Simulation summary

Compound; Symmetry; Case; Method; Result
CoCuSi2; Pmc2_1; -; r2SCAN; density of states within about 0.2 eV of the Fermi level 0.274 states/eV per atom
rock-salt ScC(001) slab; -; 18.5 Å thick; WC; density of states within about 0.2 eV of the Fermi level 0.763 states/eV per atom
ZrN(10-10) slab; P6_3/mmc; 8.2 Å thick; PBEsol; density of states within about 0.2 eV of the Fermi level 0.395 states/eV per atom
ZnAl2; P-3m1; (10-10) surface, 7.3 Å film; PBE; density of states within about 0.2 eV of the Fermi level 0.449 states/eV per atom
WC-type TaN; -; -; PBEsol; density of states within about 0.2 eV of the Fermi level 0.034 states/eV per atom
In(001) slab; I-43d; 5.6 Å thick; PBEsol; density of states within about 0.2 eV of the Fermi level 0.481 states/eV per atom
CoNi3B2(110) slab; Fmm2; 5.4 Å thick; PBE; "density of states within about 0.2 eV of the Fermi level 0.948 states/eV per atom; spin polarisation near the Fermi level -25.36 %; largest spin moment on one atom 1.001 μB"
rock-salt ScS(110) slab; Fm-3m; 3.6 Å thick; r2SCAN; density of states within about 0.2 eV of the Fermi level 0.917 states/eV per atom